C$_{4}$H$_{7}$I$_{2}$NS$_{2}$ (Cc, No. 9); r²SCAN; calculated electronic band gap: 2.48 eV